Calculated properties

r²SCAN+D3(BJ) predicts that Bi2P2Te4I3Br in Cm has a conduction-band effective mass of 0.38 m0.
DFT (PBEsol) predicts that wolframite-type gallium niobate has a conduction-band effective mass of 1.05 m0.